Simulation summary

Compound & Space group & Case & Theory & Remark & Result \\
\hline
WMoS2Se2 & P-3m1 & Nb substituting for W, 1 in 6 & PBE+D3(BJ) & - & energy of substitution -0.90 eV \\
Os3Sn15O14 & Cm & neutral Sn vacancy (site 5 of 11), 32-atom cell, from the pure elements & r2SCAN & - & ΔEf 4.94 eV \\
BiSbSe2Te & R3m & 2D form, 3 layers & PBE+D3 & - & ionization potential (IP) 5.39 eV \\
Li16Nb2N8O & R-3 & neutral F interstitial, 27-atom cell & PBEsol & - & cell spin magnetic moment 1 Bohr magnetons; maximum spin magnetic moment on a single atom 0.054 Bohr magnetons \\
NbTaLiKO6 & C2 & - & PBEsol & - & low-frequency dielectric constant 13.8 \\
PbSiC2 & P3m1 & neutral Li_i, 36-atom cell & PBEsol & - & calculated E_LUMO − E_HOMO 0.000 eV \\
(10-10) lead monosulfide surface & P6_3mc & 7.1 Å film & LDA & doubtful: it includes the strain energy of another functional's geometry & surface formation energy 0.41 J/m2 \\
Bi2Sb2SeTe5 & - & neutral Te_Bi (next to 1 Se and 5 Te) in a sheet, 20-atom cell & HSE06 & doubtful & cell spin magnetic moment 0.500 Bohr magnetons; maximum spin magnetic moment on a single atom 0.147 Bohr magnetons \\
MoWSSe3 & Pmn2_1 & - & r2SCAN+D3(BJ) & without LO-TO splitting & highest Γ-point phonon frequency 405 cm⁻¹ \\
IrMn3 & - & (0001)-oriented film, about 8 Å thick & vdW-DF-cx & - & vacuum work function 4.91 eV \\
Bi3SbTe6 & Pm & 2D form, 2 layers & PBE+D3 & doubtful & ionization potential (IP) 4.24 eV \\
(110) chalcopyrite GaInP2 surface & - & 4.0 Å film & HSE06@PBE & - & ionization potential (IP) 5.93 eV \\